DFT results

| formula | symmetry | functional | remark | result |
|---|---|---|---|---|
| Au3Al3SeS5 | Cm | DFT (PBEsol) | doubtful | directional harmonic mean hole mass ⟨1/mh*⟩⁻¹ 0.593 m₀ |
| rocksalt barium polonide | - | SCAN+rVV10 | - | directional harmonic mean hole mass ⟨1/mh*⟩⁻¹ 0.333 m₀ |
| β-CuCNS | R3m | r2SCAN meta-GGA | - | directional harmonic mean hole mass ⟨1/mh*⟩⁻¹ 0.701 m₀ |
| SnCdHg2S4 | I-4 | DFT-LDA | - | directional harmonic mean hole mass ⟨1/mh*⟩⁻¹ 0.928 m₀ |
| ordered Ga0.2Al0.8P0.4As0.6 | Imm2 | r2SCAN meta-GGA | - | directional harmonic mean hole mass ⟨1/mh*⟩⁻¹ 0.307 m₀ |
| BaGa2O4 | Fd-3m | r2SCAN meta-GGA | - | directional harmonic mean hole mass ⟨1/mh*⟩⁻¹ 1.867 m₀; shear modulus (VRH average) 19.37 GPa; Hill-averaged Young's modulus 55.56 GPa; elastic stiffness constant C11 145.7 GPa; elastic stiffness constant C12 138.3 GPa; elastic stiffness constant C44 48.29 GPa |
| Tl2TeCl2Br4 | C2/m | WC | - | directional harmonic mean hole mass ⟨1/mh*⟩⁻¹ 2.530 m₀ |
| ScBi2SbSe6 | Cm | DFT-LDA | - | directional harmonic mean hole mass ⟨1/mh*⟩⁻¹ 0.612 m₀ |